First-principles data

Formula & Space group & Case & Theory & Result & measured \\
\hline
WMn$_{2}$CoO$_{6}$ & R3, No. 146 & transition: Néel & r²SCAN+U fit to orders & Curie-Weiss temperature from energy mapping -151 K & - \\
Co$_{2}$Ba$_{2}$O$_{5}$ & Cc, No. 9 & transition: Curie & r²SCAN+U fit to orders & Curie-Weiss temperature from energy mapping -766 K; spin-wave bandwidth (total-energy mapping method) 90 meV & - \\
CsNiO2 & C2/c & transition: Néel & r²SCAN+U fit to orders & Curie-Weiss temperature from energy mapping 0.0 K & - \\
Fe$_{3}$Cl$_{8}$ & P3$_{1}$21, No. 152 & transition: Néel & r²SCAN+U+rVV10 fit to orders & Curie-Weiss temperature from energy mapping -45 K & - \\
calcite-type FeBO3 & R-3c & transition: Néel & r²SCAN+U fit to orders & Curie-Weiss temperature from energy mapping -460 K; spin-wave bandwidth (total-energy mapping method) 43 meV; magnon velocity from energy mapping 15.9 km s⁻¹ & - \\
Cs3NiO2(CO3) & P-1 & transition: Curie & r²SCAN+U fit to orders & Curie-Weiss temperature from energy mapping 14 K & - \\
alpha-Fe2O3 & R-3c & transition: Néel & r²SCAN+U+rVV10 fit to orders & Curie-Weiss temperature from energy mapping -1070 K; spin-wave bandwidth (total-energy mapping method) 112 meV; magnon velocity from energy mapping 33.9 km s⁻¹ & Curie-Weiss temperature -2000 K (hematite) \\
CrLi$_{2}$Cl$_{2}$F$_{2}$ & Fdd2, No. 43 & transition: Néel & r²SCAN+U fit to orders & Curie-Weiss temperature from energy mapping -40 K; spin-wave bandwidth (total-energy mapping method) 5 meV; magnon velocity from energy mapping 2.5 km s⁻¹ & - \\
MnKF$_{4}$ & R$\bar{3}$, No. 148 & transition: Curie & r²SCAN fit to orders & Curie-Weiss temperature from energy mapping 149 K; spin-wave bandwidth (total-energy mapping method) 37 meV; spin-wave stiffness constant from a fit to the energies of magnetic configurations 49 meV Å² & MnKF4 (P21/c): Curie-Weiss temperature -45 K (powder, magnetic susceptibility) \\
FeMn$_{2}$Cl$_{6}$ & P2$_{1}$2$_{1}$2, No. 18 & transition: Néel & r²SCAN+U fit to orders & Curie-Weiss temperature from energy mapping -113 K & - \\
Mn7Cl8 & R3m & transition: Curie & r²SCAN+rVV10 fit to orders & Curie-Weiss temperature from energy mapping -570 K & - \\
hexagonal MnTe & - & transition: Néel & r²SCAN+rVV10 fit to orders & Curie-Weiss temperature from energy mapping -802 K; spin-wave bandwidth (total-energy mapping method) 63 meV; magnon velocity from energy mapping 31.0 km s⁻¹ & Curie-Weiss temperature -692 K (hexagonal, magnetic susceptibility) \\
BeMn$_{2}$Li$_{3}$P$_{3}$ & Cm, No. 8 & transition: Curie & r²SCAN+rVV10 fit to orders & Curie-Weiss temperature from energy mapping -2767 K; spin-wave bandwidth (total-energy mapping method) 266 meV & - \\
CrNiKF$_{6}$ & F$\bar{4}$3m, No. 216 & transition: Curie & r²SCAN+U fit to orders & Curie-Weiss temperature from energy mapping 134 K; spin-wave bandwidth (total-energy mapping method) 61 meV; spin-wave stiffness constant from a fit to the energies of magnetic configurations 68 meV Å² & - \\
Mn$_{2}$O$_{5}$P & C2/c, No. 15 & transition: Néel & r²SCAN+U fit to orders & Curie-Weiss temperature from energy mapping -117 K & - \\
CoF$_{3}$ & C2/c, No. 15 & transition: Néel & r²SCAN fit to orders & Curie-Weiss temperature from energy mapping -689 K; spin-wave bandwidth (total-energy mapping method) 83 meV; magnon velocity from energy mapping 26.6 km s⁻¹ & - \\